DFT results

S substituting for Cl in LiCl in R-3m (under +1% of biaxial strain in the (111) plane, 6.25% S) was studied in PBE+D3(BJ), where its cell spin magnetic moment equals 1 μ_B and its maximum local spin moment equals 0.464 μ_B.
A neutral P vacancy (V_P) in a sheet of BrMoP (36-atom supercell) was studied in PBE (remark: doubtful), where its vacuum work function equals 3.47 eV.
Within MACE-MPA-0 (machine-learned potential), H2I3ORbZn in Cc, no. 9 is found to have a G_VRH of 2.83 GPa, a modulus of elasticity (Hill average) of 7.48 GPa, a highest Gamma-point phonon wavenumber of the calculated cell of 3499 cm^-1, a ν_VRH of 0.322, a longitudinal sound velocity vl (polycrystalline) of 1.752 km s⁻¹ and a polycrystalline transverse sound velocity of 0.898 km s⁻¹.
The (0001) surface of O3Y2 in R-3c, no. 167 (7.6 Å thick) was studied in PW91, where its ionization potential equals 4.03 eV.
Within PBEsol, the (010) surface of CdHgTe3Zn in Imm2, no. 44 (9.0 Å thick) is found to have a calculated band gap of 1.16 eV.
The (111) surface of fluorite-type CoSi2 (9.3 Å thick) was studied in LDA (remark: doubtful: it includes the strain energy of another functional's geometry), where its surface energy γ equals 1.84 J m⁻².
Within PBEsol, the (100) surface of Co2ZrSi2 in I4/mmm (7.4 Å film) is found to have a surface energy γ of 2.88 J m⁻².
Within PBEsol, the (10-10) surface of CNb in P63/mmc, no. 194 (8.0 Å thick) is found to have a density of states within about 0.2 eV of the Fermi energy of 0.469 states/eV per atom.
Within PBEsol, the (10-10) surface of PtPdSi in P-62m (16.7 Å film) is found to have a mean NN distance of 2.419 Å, a slab thickness between the outermost nuclei of 15.14 Å and a closest atom–atom distance of 2.331 Å.
A nanosheet of SSb4SeTe4 in Pm, no. 6 (number of layers: 1) was studied in PBE+D3(BJ) (remark: doubtful), where its ionization potential equals 5.55 eV.
Within RPBE, lautite (AsCuS) is found to have a calculated band gap of 0.00 eV.
Cu at the Ge position (Cu_Ge) (site 4 of 6) in Ge6STe5 in P1, no. 1 (1 out of 12) was studied in PBEsol, where its substitution energy E_sub equals 0.49 eV.
Within PBE, ordered Sc0.5Al0.5N in R-3m, no. 166 is found to have a static dielectric constant κ of 33.7.
Within PBE, the (111) surface of fcc Au (14.4 Å thick) is found to have a mean NN distance of 2.950 Å, a slab thickness between the outermost nuclei of 12.11 Å and a closest atom–atom distance of 2.949 Å.
Within rigid-ion Morse (force field), Al4GeO8 in C2/m, no. 12 is found to have a bulk modulus of 201 GPa.
The (11-20) surface of AgIn in P-6m2, no. 187 (6.3 Å thick) was studied in vdW-DF-cx, where its vacuum work function equals 3.85 eV.
Within PBE, a nanosheet of InTe is found to have an EA of 3.93 eV.
A neutral Cu vacancy (V_Cu) in C16 Al2Cu (supercell size: 24 atoms, chemical potential limit: Cu-rich) was studied in SevenNet-l3i5 (machine-learned potential), where its defect formation enthalpy ΔHf equals 0.97 eV.
A nanosheet of GeSb2Se4 in R3m, no. 160 (number of layers: 1) was studied in rSCAN, where its calculated band gap equals 0.27 eV.
Within rev-vdW-DF2, the (001) surface of PdSb2 in Pa-3, no. 205 (12.9 Å thick) (remark: doubtful: it includes the strain energy of another functional's geometry) is found to have a surface energy γ of 0.89 J m⁻².
Sb at the S position (Sb_S) in a sheet of GeS (25% Sb-doped) was studied in MS2 (remark: doubtful), where its vacuum work function equals 4.46 eV.
The (10-10) surface of C2TaV in R-3m, no. 166 (4.4 Å thick) was studied in LDA (remark: doubtful: it includes the strain energy of another functional's geometry), where its surface energy γ equals 4.30 J m⁻².
Within r²SCAN+D3(BJ), the (11-20) surface of ordered Mg0.5Hg0.5Se in R3m, no. 160 (10.7 Å thick) is found to have an ionization potential of 5.93 eV.
Within GFN1-xTB (tight binding), Ge7Si5 in Cm, no. 8 is found to have a bulk modulus of 75 GPa.